Task: estimate the ωB97X-D3(BJ) result for the gas-phase ligand exchange NbH3Cp2 + AlCl3 → NbH2Cp2Cl + AlHCl2.
Answer: d(Nb-H) for the reacting bond of reactant 1 1.74 Å, MBO(Nb–H) for the reacting bond in the first reactant 0.85, atomic charge of Nb in the first reactant from Hirshfeld population analysis 0.41 e, length of the reacting Al–Cl bond in the second reactant 2.07 Å, second-reactant Mayer bond order for the Al–Cl bond that undergoes reaction 1.27 and q(Al) (Hirshfeld, second reactant) 0.54 e

Q: What does ωB97X-D3(BJ) give for the transition state of the gas-phase silylation NbH3Cp2 + SiH4 → NbH2(SiH3)Cp2 + H2 (singlet path)?
A: The Nb-H distance (breaking bond) is 2.09 Å, the Nb-H Mayer bond order (breaking bond) is 0.22, the H-Si distance (breaking bond) is 1.73 Å, the H-Si Mayer bond order (breaking bond) is 0.50, the d(Nb–Si) of the forming bond is 2.94 Å and the Mayer bond order (MBO) of the Nb–Si bond being formed is 0.43.